DFT results

elemental silicon-I, C–vacancy defect pair (C_Si–V_Si), net charge -2, C1 with pseudo-Cs symmetry by r²SCAN (remark: the ground state's spin is unsure) => average distance between the defect C and its 3 neighbouring Si atoms in a supercell of 64 lattice sites sampled at a single k-point 1.875 angstrom, total spin magnetic moment 0 μB
Si2N2O (Cmc21), C on N's site, charge -1, C1 symmetry by RPBE at r²SCAN's lattice => average distance between the defect C atom and 3 neighboring Si atoms 1.748 angstrom